DFT results

With r²SCAN+rVV10, we obtain for the rutile phase of TiO2 ((100) film strained 25% of the way to the lattice of RhO2, space group Pnnm, the ideal rutile cell's axes) (remark: not checked against measurements; functionals disagree on whether it's polar; undoped rutile TiO2 comes out much too soft) an ionic dipole moment per unit volume from formal charges of 0.0 μC/cm2.

With r²SCAN, we obtain for an In atom (neighbours O at 2.07, 2.08, 2.13, 2.17 and 2.23 Å; nearest metal In at 3.24 Å; 4.49 Å from the defect) at an O vacancy (charge +1; the missing O was bonded to 2 In and 1 Ga; nearest metals Ga at 1.8 Å, In at 2.3 Å, In at 2.4 Å, Ga at 3.2 Å and In at 3.4 Å) in a-InGaZnO4 (low density, 5.24 g/cc) (remark: not checked against measurements; a learned potential made the glass; this method's Ga and In couplings were 30 to 70% too small in two measured radicals; the isotropic part lacks core polarization; this form is never the stable one in HSE06) a ¹¹⁵In Fermi contact hyperfine coupling of 84.2 MHz, a ¹¹⁵In HFCC (smallest-magnitude principal component) of 82.6 MHz, a middle eigenvalue of the In-115 hyperfine matrix (ordered by magnitude) of 82.8 MHz and a ¹¹⁵In A-tensor principal value (largest by absolute value) of 87.2 MHz.

Calculations on MoCl5 adsorbed on a full inhibitor layer of pyridine (bound by pyridine → C5H4N* + ½ H2; 4.6 per nm²), less one molecule per cell, on bare Mo(110) (1.54 nm² cell) with optB88-vdW//r²SCAN+rVV10 (remark: not checked against measurements; the adsorbed precursor is ionized, so this holds only at about one per cell) yield a ΔE_ads for the molecularly adsorbed state (negative = stable) of -2.30 eV.

Calculations on a Hf atom (bonded to 4 I, and to O of the surface) of intact adsorbed HfI4 on OH-terminated m-HfO2(-111) (terminal OH: 2.3 nm⁻², bridging OH: 2.3 nm⁻²) (adsorbate coverage of 0.76 per nm²) with HSE06 ΔSCF on r²SCAN+rVV10 geometries (remark: its lab check passed, but had no case like this; at best metastable, as a reacted form is lower; a bond of the surface opens; less sure for a transition metal in a compound) yield a Hf 4f7/2 core-level shift with respect to the substrate line of 0.86 eV.

Calculations on a complex of an O vacancy and a H interstitial in monoclinic zirconia (P21/c) (O site (3 × Zr, 2.05–2.16 Å), q = +1) with r²SCAN (remark: the H fills the vacancy) yield a q_Bader(O) for one atom 2.9 Å from the defect center of -1.36 e, an average Bader charge of 2 O atoms 3.0 Å from the defect center of -1.36 e, a q_Bader(O) for one atom 3.3 Å from the defect center of -1.36 e, a q_Bader(O) for one atom 3.6 Å from the defect center of -1.35 e, a q_Bader(Zr) for one atom 3.6 Å from the defect center of 2.66 e and a q_Bader(O) for one atom 4.0 Å from the defect center of -1.34 e.

Calculations on an Al atom (in C2H6Al; bonded to 2 C, and to Ge of the surface) of reacted AlMe3 (split into C2H6Al (on Ge) and CH3 (on Si)) on Si0.5Ge0.5(100)-(2×1), with one H on each dimer atom (coverage 0.82 per nm²) with PBEsol ΔSCF on r²SCAN+rVV10 geometries (remark: not checked against measurements; one random arrangement of the alloy; other products may be lower) yield an Al 2p3/2 chemical shift referenced to Al bonded to 3 C in trimethylaluminum (TMA) vapor of -1.74 eV.

With r²SCAN+rVV10, we obtain for the reaction O-H* + Mo(C6H6)2 → O-Mo(C6H6)(C6H6·H)* at a full inhibitor layer of (dimethylamino)trimethylsilane (bound by SiMe3(NMe2) + H* → SiC3H9* + C2H7N; 2.8 per nm²), less one molecule per cell, on a-SiO2 slab with 4.1 surface OH per nm² (A = 1.45 nm² per cell) (remark: one patch of a glass that a learned potential made; the slab has a lower form) a transition-state H–C distance (reacting atoms) of 1.44 Å, a transition-state Mo–O distance (reacting atoms) of 2.22 Å, a transition-state O–H distance (reacting atoms) of 1.27 Å and a transition-state Mo–C distance (reacting atoms) of 2.34 Å.

With r²SCAN+rVV10//rev-vdW-DF2, we obtain for the surface reaction AlCl(ads) + H(ads) → Al(ads) + HCl(ads) on Cu(111) (remark: this method puts whole depositions too far uphill) a ΔE_rxn (species adsorbed separately) of 2.31 eV.

With r²SCAN, we obtain for hcp Ru(11-20) with one adsorbed Ru atom per cell (80 Å² surface cell) an average Ru(ads)–Ru(substrate) bond distance of 2.55 Å.

Calculations on an Ir interstitial in alpha-alumina (R-3c) (in the q = -1 charge state) with r²SCAN (remark: such values missed their lab check) yield an initial-state O 1s core-level binding energy shift relative to the pristine crystal, averaged over 2 atoms at 3.0 Å from the defect center (lower value of 2 inequivalent site types at that distance) of -0.90 eV, an initial-state chemical shift of the oxygen 1s binding energy, referenced to the perfect lattice, for the atom with the higher value of 2 distinct kinds lying 3.0 Å from the centre of the defect of 0.16 eV and an initial-state O 1s core-level shift ΔEB with respect to the perfect crystal for the atom at 3.2 Å from the defect centre of -0.41 eV.

Calculations on WZ Al0.67Sc0.33N(0001) between (0001)-oriented ruthenium plates with no voltage across them (8 cation monolayers, zigzag-chain minority-cation order, hcp Ru epitaxially strained to the film, abrupt interfaces, single-domain state) with RPBE on r²SCAN+rVV10 geometries (remark: not checked against measurements) yield a through-thickness electric field in the film (positive along P, negative against it) of 1.7 MV/cm.

Calculations on ordinary Si–O bond in the vicinity of the interface of amorphous ZrO2 on amorphous SiO2 (1.4 Å into the amorphous SiO2 from interface 1, total charge 0, reaction: Si-O + H2 → Si-H + H-O) with HISS (remark: one path at one site in one model; the products have a lower arrangement; not checked against measurements) yield a reverse energy barrier of 1.15 eV and an energy change of the reaction (products minus reactants) of 3.02 eV.

With RPBE, we obtain for TiSi2 (Strukturbericht C54), (113) twin boundary, B on Si site (Γ = 1/0.72 atoms/nm², orthorhombic axes labelled so that a < b < c) (remark: not checked against measurements; the solute relaxes over 1 Å off that site) an impurity segregation energy at the most favourable site with respect to a substitutional lattice site in bulk TiSi2 (negative = exothermic) of -1.58 eV.

With r²SCAN + SOC, we obtain for β-strontium disilicide (I41/amd) (r2SCAN lattice parameters and atomic positions) a product of bulk resistivity and electron mean free path for current along a, with constant mean free path of 21.1 ×10⁻¹⁶ Ω m², a c-axis ρ₀λ figure of merit in the constant-mean-free-path approximation of 36.1 ×10⁻¹⁶ Ω m² and a ρ0λ from the directionally averaged conductivity in the constant-mean-free-path approximation of 24.5 ×10⁻¹⁶ Ω m².

Calculations on single-layer PtSe2 stacked on single-layer GaSe in the parallel AbbA BcA arrangement (stacking listed bottom to top, anions in uppercase, layers strained to a common in-plane lattice constant) with LDA (remark: not checked against measurements) yield an absolute VBM position (referenced to the vacuum above) of -5.568 eV and a conduction band edge Ec relative to the vacuum level on the upper side of -4.507 eV.

Calculations on N on O's site in amorphous In-Ga-Zn oxide (In:Ga:Zn = 1:2:1) (at an O site originally bonded to Ga at 1.84 Å, Ga at 1.87 Å, Zn at 2.33 Å) with DD-PBE0 (remark: a learned potential made the glass; not checked against measurements, and a related check on crystals missed; a single hole may be bound too weakly; one site in one model) yield an effective U parameter (correlation energy) of 0.57 eV.

Calculations on the electron-induced dipolar dissociation of gaseous CrO2Cl(NH2) into Cl⁻ and CrO2(NH2)⁺ with B2GP-PLYP-D3(BJ)//ωB97X-D3(BJ) (remark: not checked against measurements) yield a thermochemical threshold at 0 K of 9.03 eV.

With ωB97M-V//ωB97X-D3(BJ), we obtain for gaseous AlCl2(dmp) (name: dichloro(3-dimethylaminopropyl)aluminium) (remark: not checked against measurements; the ion is at best metastable) an anion vertical electron detachment energy (VEDE) of 1.33 eV.

Calculations on As on Si's site next to Zn on Si's site in diamond cubic Si (Fd-3m) (in its lowest form at each charge) with r²SCAN (remark: the spin is unsure) yield an Ω_rel for q = +1 with EF at the valence-band maximum of 4.4 Å^3, a relaxation volume in charge state +1 with the Fermi level at the conduction band minimum of 1.6 Å^3, a change in formation energy per unit tensile biaxial strain in the (001) plane for charge state +1 with the Fermi level at the valence band maximum of -34 meV/%, a rate of change of the formation energy with uniaxial-stress tensile strain along [110], q = +1, Fermi energy at the valence band edge, lowest value over orientations of -42 meV/% and a max ∂E_form/∂ε for [110] uniaxial stress, tension positive, maximum taken over orientations, charge state q = +1, εF = VBM of 10 meV/%.

Calculations on C segregated to the Rh(111)/Ru(0001) coherent interface (solute coverage 1 atom per 0.75 nm², 1:1 coincidence cell, 0° rotation, Ru strained -0.6% and -0.6%) with r²SCAN (remark: not checked against measurements; an idealized interface, with no sites tried inside the Ru) yield a segregation energy at the most stable site, relative to an interstitial site in bulk Rh (negative = favorable segregation) of -0.08 eV.

With CCSD(T)//ωB97X-D3(BJ), we obtain for gaseous MoOCl (name: chlorooxomolybdenum) (remark: not checked against measurements; a ground state's spin is unsure) an AEA of 1.51 eV and an anion vertical electron detachment energy (VEDE) of 1.51 eV.

Calculations on RuSi (ruthenium monosilicide) (Pm-3m) (0.2 at.% Ru-rich) with PBEsol + dilute-defect thermodynamics (remark: the same calculation in r2SCAN missed its lab check on diffusion in compounds) yield a Q_eff (E_f + Em) for diffusion via Ru vacancies at 300 °C of 5.76 eV, a Q_eff (E_f + Em) for diffusion via Si vacancies at 300 °C of 1.99 eV, an apparent diffusion activation energy at 300 °C, Ru antisite–vacancy complex mechanism, formation plus migration of 4.38 eV and an effective Ea of diffusion by the divacancy mechanism at 300 °C, sum of formation and migration energies of 4.31 eV.

With r²SCAN, we obtain for an O atom (bonded to 4 In; 3.92 Å from the defect) at an O vacancy (charge +2; the missing O was bonded to 4 In; nearest metals In at 2.2 Å, In at 2.4 Å, In at 2.4 Å, In at 2.7 Å and In at 4.0 Å) in non-crystalline In2O3 (remark: such values missed their lab check; a learned potential made the glass) a ¹⁷O quadrupole coupling C_Q (eQV_zz/h) of -1.78 MHz and an asymmetry ηQ of the quadrupole coupling tensor of 0.83.

With r²SCAN+rVV10, we obtain for wurtzite GaN with Zn on 2.08% of the cation sites and O on 2.08% of the anion sites (zero stress, one Ga47ZnN47O special quasirandom structure (SQS)) a volume per cation of 22.64 Å^3, an axial ratio of 1.629 and a u_avg (wurtzite internal parameter) of 0.3767.

With r²SCAN+rVV10, we obtain for dicobalt hexacarbonyl tert-butylacetylene adsorbed on bare anatase TiO2(101) (coverage 0.52 × 10¹⁴ cm⁻², molecular state) a net atoms-in-molecules (Bader) charge on the adsorbate of 0.02 e and an adsorption-induced vacuum level shift of -0.32 eV.

With r²SCAN, we obtain for a Zn atom (bonded to 4 O; to 5 O without the defect; 3.99 Å from the defect) at an O vacancy (charge 0; the missing O was bonded to 2 In, 1 Ga and 1 Zn; nearest metals Ga at 1.7 Å, Zn at 1.7 Å, In at 2.5 Å, In at 3.0 Å and Ga at 3.5 Å) in a-In–Ga–Zn–O with cation ratio In:Ga:Zn = 5:1:3 (remark: such values missed their lab check; a learned potential made the glass) a ⁶⁷Zn quadrupolar coupling constant C_Q of 18.8 MHz and an asymmetry ηQ of the quadrupole coupling tensor of 0.25.

Calculations on gas-phase SiCl2(NH2)2 fragmenting into SiCl(NH2)2 and atomic chlorine with PBE0-D3(BJ)//ωB97X-D3(BJ) (remark: not checked against measurements) yield a D_0 of 4.83 eV.

Calculations on an F atom (in C4F5; bonded to C; F-C 1.30 Å) of reacted hexafluorobutadiene (split into F (on Ir) and C4F5 (on Ir and O)) on Ir(111)-(2×2) with 0.25 ML of O in fcc sites (adsorbate coverage of 0.98 per nm²) with PBEsol ΔSCF on r²SCAN+rVV10 geometries (remark: its lab check passed, but had no case like this; other products may be lower) yield a F 1s binding energy (referenced to the Fermi level, calibrated to one measured line) of 686.69 eV.

Calculations on the gas-phase ion-pair formation e⁻ + InMe2(GeH3) → InMe2⁺ + GeH3⁻ + e⁻ with B2GP-PLYP-D3(BJ)//ωB97X-D3(BJ) (remark: not checked against measurements) yield a thermochemical threshold at 0 K of 6.93 eV.

Calculations on the oxidation of the Si-Si bond in the silicon cluster model Si(OH)3-SiH3 by H2O2 in aqueous solution (4 extra explicit H2O, [etchant] = 1 M, multistep oxidation pathway) with ωB97M-V/SMD//B3LYP-D4 (remark: this method missed its lab check; the change with temperature is unreliable) yield a Gibbs free energy barrier at 80 °C (largest rise from the reactants or any preceding minimum) of 107.4 kJ mol⁻¹ and a log10 of the Eyring rate constant per bond (s⁻¹) at 80 °C and 1 M etchant of -3.0.

With LAK on r²SCAN geometries, we obtain for a Zn atom (bonded to 5 O; to 4 O without the defect; 3.72 Å from the defect) at an O vacancy holding one H (charge +1; as H on metal; the missing O was bonded to 2 In and 1 Zn; nearest metals In at 1.8 Å, Zn at 1.9 Å, In at 2.1 Å, In at 3.3 Å and Zn at 3.4 Å) in a-In–Ga–Zn–O with cation ratio In:Ga:Zn = 3:1:1 (remark: such values missed their lab check; a learned potential made the glass; includes a lasting rearrangement of the glass) a ⁶⁷Zn quadrupolar coupling constant C_Q of -17.4 MHz.

Calculations on the removal of one surface atom as AlF3(g) on NH2/NH3-terminated AlN(0001) (3:1, one ligand on every top Al) after NH2-to-F exchange at 9.0 sites/nm² (surface area of 1.00 nm² per cell) with RPBE//r²SCAN+rVV10 (remark: not checked against measurements; an upper bound; the polar slab has an unscreened field) yield a minimum removal energy over the sites sampled, any ligands coming from the surface of 6.15 eV.